How well do first-principles methods describe Chevrel-type LuMo6S8?

Lattice constant a: calculated: LDA 8.889 Å | expt.: 9.08 Å (rhombohedral, hexagonal axes)
Band gap: calculated: PBEsol 0.00 eV; vdW-DF2 0.00 eV; LDA 0.00 eV; PW91 0.00 eV; r2SCAN 0.00 eV; LAK 0.00 eV | expt.: 0 eV (PbMo6S8 type, a metal, no gap)
Superconducting temperature: calculated: anisotropic Eliashberg theory in PBEsol 1.9 K; isotropic Eliashberg theory in PBEsol 1.8 K | expt.: 2 K (Chevrel phase, rhombohedral); 2.2 K (PbMo6S8 type); 2.1 K